{"compound": "Ni3Pd3Rb4S8", "space_group": "C2, monoclinic", "method": "DFT-PBE", "remark": "doubtful", "hole effective mass (harmonic mean over directions) [m_e]": 3.390}